CuTiB (No. 63), -2.25% (001) biaxial strain by DFT-LDA -> average DOS within approximately ±0.2 eV of the Fermi level 0.335 states/eV per atom, strain-induced change in total energy 15.19 meV atom⁻¹, average in-plane stress (tensile positive) -10.09 GPa
AlPt6Ta (No. 123) by r2SCAN+D3(BJ) -> average DOS within approximately ±0.2 eV of the Fermi level 0.185 states/eV per atom
LaCd5 (P6/mmm) by GGA-PBEsol -> average DOS within approximately ±0.2 eV of the Fermi level 0.442 states/eV per atom, G_Hill 31.03 GPa, E_Hill 80.43 GPa, C11 98.25 GPa, C12 48.47 GPa, C13 46.09 GPa
Cu3AsS4 (P-43m), +2% uniaxial strain along [110], other dimensions held by OFR2 -> average DOS within approximately ±0.2 eV of the Fermi level 0.349 states/eV per atom, strain-induced change in total energy 2.512 meV atom⁻¹, uniaxial stress (tension positive) 2.317 GPa
NiPtGeSi (No. 25) by r²SCAN -> average DOS within approximately ±0.2 eV of the Fermi level 0.224 states/eV per atom, mean magnitude of the group velocity on the Fermi surface 6.514 10⁵ m/s
Al4N3P (No. 156), at a pressure of 3 GPa by GGA-PBEsol -> average DOS within approximately ±0.2 eV of the Fermi level 0.084 states/eV per atom
Li3RuLa2 (No. 166), constrained to the La2RuZn3 lattice by r²SCAN -> average DOS within approximately ±0.2 eV of the Fermi level 0.712 states/eV per atom, intraband plasma frequency ωp (isotropic average) 3.415 eV, basal-plane Drude plasma energy ħω_p 3.544 eV, ħω_p,c 3.141 eV, product of resistivity and electron mean free path, averaged over directions 14.67 10⁻¹⁶ Ω m², product of resistivity and electron mean free path in the ab plane 13.09 10⁻¹⁶ Ω m²
Na5Al2 (R-3m) by r²SCAN -> average DOS within approximately ±0.2 eV of the Fermi level 0.456 states/eV per atom
InTaS2 (No. 187), [0001] axis strained by +2.4%, remaining dimensions unchanged by HSEsol -> average DOS within approximately ±0.2 eV of the Fermi level 0.315 states/eV per atom, mean magnitude of the group velocity on the Fermi surface 5.408 10⁵ m/s
Lu3YSb2Te2 (No. 8) by GGA-PBEsol -> average DOS within approximately ±0.2 eV of the Fermi level 0.399 states/eV per atom
indium monobismuthide (No. 129) by DFT-LDA -> average DOS within approximately ±0.2 eV of the Fermi level 0.265 states/eV per atom
Pt3Ru2 (No. 166), +2.4% (0001) biaxial strain, out-of-plane dimension fixed by HSE -> average DOS within approximately ±0.2 eV of the Fermi level 0.867 states/eV per atom, strain-induced change in total energy 35.93 meV atom⁻¹, average in-plane stress (tensile positive) 15.55 GPa